Computed values

Crystal  Space group  System  Method  Remark  Isotropic ²⁷Al hyperfine coupling a [MHz]  Axial ²⁷Al hyperfine coupling b (A∥ = a + 2b) [MHz]
wurtzite aluminum nitride  P63mc, #186  Li_Al–Sc_Al center, charge +1, spin 3/2, about Cs symmetry, nucleus: Al with 4 N at 1.87 to 1.89 Å, 5.1 Å from the atom with the most spin, mean of 2 alike  hybrid DFT (HSE06)  the isotropic part lacks core polarization  -9.15  0.34
alpha-aluminum oxide  R-3c, #167  C_Al–La_Al center, charge +2, spin 1/2, about C1 symmetry, nucleus: Al with 5 O at 1.79 to 1.97 Å, 2.69 Å from the atom with the most spin  hybrid DFT (HSE06)  the isotropic part lacks core polarization  -11.5  0.70